Computed values

At the DFT (PBEsol) level, Sn<sub>2</sub>HfSiO<sub>8</sub> (space group C2/m, #12) shows a calculated VBM–CBM gap of 2.3 eV.
According to r2SCAN meta-GGA, Ti<sub>2</sub>AlRh (space group P4/mmm, #123) has a calculated VBM–CBM gap of 0.0 eV.